Calculated properties

compound; symmetry; case; functional; remark; result; experiment
Sr2Cu2Al; R-3m; -; PET-OMat-S (machine-learned potential); -; lowest optical phonon frequency at Γ (imaginary shown as negative) 47.12 cm-1; -
In2GaAlN4; No. 38; -; AK13; -; "absorption edge at α = 10 μm⁻¹ 2.992 eV; optical reflectivity at a wavelength of 589 nm 18.37 %; RI at 589 nm 2.474; extinction coefficient at 589 nm 0.232; RI at 193 nm 2.377; extinction coefficient at 193 nm 1.087"; -
TaNbWMo; No. 216; uniaxial [001] strain of +0.75%; r2SCAN meta-GGA; -; "crystallographic density Dx 13.70 g/cm^3; avg. NN distance rNN 2.794 Å; distance from tantalum to the closest atom in its first coordination shell 2.794 Å; maximum first-shell Ta–neighbour separation r_max 2.794 Å; average transverse strain -0.240 %"; unstrained TaNbWMo (bcc, Im-3m): density = 13.75 g/cm³ (as-cast, near-equiatomic)
chalcopyrite CuBSe2; -; under 6 GPa pressure; r2SCAN meta-GGA; -; CBM effective mass 0.41 m_0; -
V2In3O9; No. 4; -; PBE+U; -; formation enthalpy -2.10 eV/atom; -
CoRh3As4S4; R3; -; TASK; -; CBM effective mass 0.55 m_0; -
sodium aluminum fluoride (Na3AlF6); No. 139; under 5 GPa pressure; MS-PBEl; -; theoretical minimum direct band gap 6.213 eV; -
Pb2ZnGe2O7; No. 113; -; r2SCAN meta-GGA; -; median of the optical transition energies 7.652 eV; -
antifluorite Be2Si; -; -; HSEsol; -; theoretical VBM–CBM gap 0.00 eV; -
MgZnPt3Si; No. 160; -; DFT-LDA; doubtful: it includes the strain energy of another functional's geometry; formation enthalpy -0.64 eV/atom; -
NiGaF5; No. 71; keeping the ZnGaF5 lattice; HSE06 hybrid DFT; -; theoretical VBM–CBM gap 5.45 eV; -
Tl2SbBi; No. 216; -; DFT-LDA; -; average DOS within approximately ±0.4 eV of the Fermi level 0.222 states/eV per atom; -
CaZrPb2O6; F-43m; -; HSEsol+SOC; -; theoretical VBM–CBM gap 3.77 eV; -
H5NCl2; Imm2; +5.4% shear strain between [010] and [001]; DD-RSH-CAM; -; theoretical minimum direct band gap 9.168 eV; -
V3Pd2Pt; No. 123; +2.4% axial strain along [110] at fixed cross-section; HSE06 hybrid DFT; -; theoretical VBM–CBM gap 0.00 eV; -
KLi2IrH6; No. 164; -; SevenNet-0 (machine-learned potential); -; V/N 14.3 Å3/atom; -
B2 NiTi; -; -; HSE06 hybrid DFT; -; "average DOS within approximately ±0.2 eV of the Fermi level 0.833 states/eV per atom; Fermi-surface average of vF 4.791 10⁵ m/s"; -
MnAu5Sb; P4/mmm; -; DFT (PBEsol); -; "average DOS within approximately ±0.2 eV of the Fermi level 0.438 states/eV per atom; spin polarization near the Fermi level -19.12 %; largest on-site spin moment 4.027 μB; magnetocrystalline anisotropy energy E_MCA (positive favors an easy axis) -0.137 meV/atom; Ku -1.163 MJ/m³; orbital part of the moment on the most strongly magnetic element -0.026 μB"; -
V3FeN; Cmcm; -; HSE06 hybrid DFT; -; theoretical VBM–CBM gap 0.00 eV; -
CdZn3SSe3; No. 8; -; DFT (PBEsol); -; theoretical VBM–CBM gap 1.04 eV; -
V3Mo2; No. 166; uniaxial [11-20] strain of -1.5%; r2SCAN meta-GGA; -; average transverse strain 0.583 %; -
BaPb3S4; No. 65; -; r2SCAN meta-GGA; -; formation enthalpy -1.10 eV/atom; -
TaMo3; Immm; -1% uniaxial strain along [001]; r2SCAN meta-GGA; -; "average DOS within approximately ±0.2 eV of the Fermi level 0.434 states/eV per atom; Fermi-surface average of vF 7.764 10⁵ m/s; strain energy 1.487 meV/atom; uniaxial stress (tension positive) -2.871 GPa"; -
GaAl3As2P2; No. 6; uniaxial [010] strain of -1.5%; SevenNet-0+D3(BJ) (machine-learned potential); -; "strain energy 1.330 meV/atom; uniaxial stress (tension positive) -1.294 GPa"; -
magnesium cyanamide (MgCN2); No. 166; uniaxial [0001] strain of -2%; GW (G₀W₀@PBE); -; theoretical minimum direct band gap 6.446 eV; -
C2N2S3; No. 62; -; r²SCAN+D3(BJ); doubtful: it relaxed to a cell whose proportions differ from the given one's by over 8%; CBM effective mass 0.81 m_0; -
HfTi2PdNi3As4; Pm; -; MACE-MPA-0 (machine-learned potential); -; lowest optical phonon frequency at Γ (imaginary shown as negative) 82.70 cm-1; -
HfZr5N6; P-62m; -; SevenNet-0 (machine-learned potential); without LO-TO splitting; highest Γ-point phonon frequency 557 cm-1; -
LuF3; P63/mmc; -; r2SCAN meta-GGA; -; V/N 11.1 Å3/atom; -
Nb4V4Ru4Al3Ga; No. 215; keeping the Nb4Mn4Ru4Al3Ga lattice; optB88-vdW; -; magnetic moment 0.68 μB per atom; -
ScTi4Mg5; No. 123; -; r2SCAN meta-GGA; doubtful: it includes the strain energy of another functional's geometry; formation enthalpy 0.14 eV/atom; -
TaNiCo2; P4/mmm; -; r2SCAN meta-GGA; -; "average DOS within approximately ±0.2 eV of the Fermi level 0.294 states/eV per atom; Fermi-surface average of vF 3.513 10⁵ m/s; spin polarization near the Fermi level -85.47 %; largest on-site spin moment 0.617 μB"; -